Calculated properties

At the PET-OMat-S (machine-learned potential) level, skutterudite-type NiSb3 shows a ΔEf of -0.14 eV/atom.
At the r2SCAN+rVV10 level, ordered Si2.5Ge0.5C2 in R3m (remark: doubtful: it includes the strain energy of another functional's geometry) shows a ΔEf of -0.05 eV/atom.
According to DFT (r2SCAN), SnGe in P63mc has a longitudinal sound velocity vl (polycrystalline) of 4.329 km/s, a polycrystalline transverse sound velocity of 2.563 km/s and a Debye temperature derived from elastic moduli of 276.0 K.
At the PET-OMat-S (machine-learned potential) level, Pt5Ni3Ge2Si6 in Pm shows a modulus of rigidity (Hill average) of 58.23 GPa, an E_VRH of 155.7 GPa, an isotropic Poisson ratio (VRH) of 0.337, a longitudinal sound velocity vl (polycrystalline) of 4.749 km/s, a polycrystalline transverse sound velocity of 2.357 km/s and a Debye temperature derived from elastic moduli of 322.9 K.